NiZn2 (Cmcm, orthorhombic)
functional: r²SCAN
electric field gradient (EFG) Vzz at nickel nuclei: -0.57 ×10²¹ V/m²
ηQ(Ni): 0.92
magnitude of the Ni quadrupole coupling constant: 2.22 MHz
highest Ni NQR frequency: 1.26 MHz

Hg3GeS2F6 (C2/m, monoclinic)
functional: r²SCAN
electron effective mass along b: 0.53 m₀
me* at 9° from the (100) plane normal: 0.58 m₀
me* (9° from [001]): 0.80 m₀

MnCo5Ga2 (I4/mmm, tetragonal)
functional: r²SCAN
3d-projected electron count per Mn site in the occupied bands: 5.7
centre of gravity of the occupied Mn 3d states with respect to the Fermi energy: -2.36 eV
3d-projected electron count per Co site in the occupied bands: 7.8
centre of gravity of the occupied Co 3d states with respect to the Fermi energy: -2.44 eV
4s-projected electron count per Ga site in the occupied bands: 1.1
centre of gravity of the occupied Ga 4s states with respect to the Fermi energy: -7.65 eV

SrCa3Mg (Pm-3m, cubic)
functional: r²SCAN
plasma energy: 2.52 eV
RMS Fermi velocity: 3.19 ×10⁵ m/s
ρ0λ product: 27.1 ×10⁻¹⁶ Ω m²
degree of spin polarization of the current: -23 %